hafnium zirconium carbide (HfZrC₂) (space group P4/mmm), (110) surface, 7.0 Å thin film by r2SCAN => surface energy 1.82 J/m2
calcium palladium phosphide (CaPd₂P₂) (space group I4/mmm), (100) surface, 6.2 Å thin film by PBEsol => surface energy 1.11 J/m2
Mg2AuCd (space group Fm-3m), (110) surface, 9.4 Å film by RPBE (remark: doubtful: it includes the strain energy of another functional's geometry) => surface energy 0.42 J/m2
CsCl (space group Pm-3m), (110) surface, 8.4 Å film by PBE (remark: doubtful: it includes the strain energy of another functional's geometry) => surface energy 0.10 J/m2
SnGeO4 (space group Cmmm), (100) surface, 12.9 Å film by rigid-ion Morse (force field) => surface energy 2.10 J/m2
In(110) slab (space group I4/mmm), 21.9 Å thin film by PBE => surface energy 0.35 J/m2 [observed: In (I4/mmm): mean surface energy 0.63 J/m² (generally measured just below the melting point)]
InBAs₂(112̄0) slab (space group P3m1), 5.6 Å thin film by PBEsol => surface energy 0.28 J/m2
LaRhSi3 (space group I4mm), (100) surface, 10.6 Å film by SevenNet-0 (machine-learned potential) => surface energy 0.95 J/m2